First-principles data

Formula & Space group & System & observed & Method & Remark & Result \\
\hline
AlB2-type tantalum diboride & P6/mmm & - & - & DFT (LDA) & without LO-TO splitting & maximum zone-center phonon frequency (no LO-TO splitting) 827 1/cm \\
Al$_{3}$B$_{5}$N$_{8}$ & Imm2 & - & - & optB88-vdW & - & electron effective mass 0.60 m_e \\
PbTiO$_{2}$S & Amm2 & at 4 GPa & - & CHGNet 0.3.0 (machine-learned potential) & - & mean atomic volume 15.8 Å³ per atom \\
BiSbTe$_{3}$ & R3m & +0.75% uniaxial strain along [11-20] & - & GLLB-SC & - & theoretical electronic band gap 0.30 eV \\
NbWMo$_{2}$S$_{5}$Se$_{3}$ & - & two-dimensional crystal & - & vdW-DF-cx & - & DOS within ~0.2 eV of E$_{F}$ 0.348 states/eV per atom \\
Nb$_{4}$InC$_{3}$ & P6$_{3}$/mmc & -1.6% uniaxial strain along [0001] & - & DFT-PBEsol & - & ⟨ε$_{⊥}$⟩ 0.368 % \\
Cs$_{2}$InScBrCl$_{5}$ & I4mm & - & - & DFT-PBE & - & mean atomic volume 35.6 Å³ per atom \\
ScYO$_{3}$ & R32 & - & - & DFT-PBE & without LO-TO splitting & maximum zone-center phonon frequency (no LO-TO splitting) 589 1/cm \\
ZnCdO$_{2}$ & P4/mmm & at 3 GPa & - & DFT-PBEsol & - & mean atomic volume 11.4 Å³ per atom \\
NbV$_{3}$O$_{8}$ & Cm & - & - & DFT (r2SCAN) & - & net magnetic moment μ 0.33 Bohr magnetons per atom \\
Nb2C & P-3m1 & - & - & PET-OMAD-S (machine-learned potential) & - & mean atomic volume 13.8 Å³ per atom \\
3R-tungsten disulfide & R3m & +2% uniaxial strain along [0001], other dimensions held & unstrained WS2 (3R, R3m): optical gap = 2.07 eV & HSE06@PBE & - & theoretical electronic band gap 1.46 eV \\